r²SCAN run on Hf₆NiP₂ in P6̄2m finished: interband imaginary permittivity ε″ at 0.5 eV = 51, interband imaginary permittivity ε″ at 0.75 eV = 28, interband imaginary permittivity ε″ at 1 eV = 24, interband imaginary permittivity ε″ at 1.25 eV = 26, interband imaginary permittivity ε″ at 1.5 eV = 29, interband imaginary permittivity ε″ at 2 eV = 23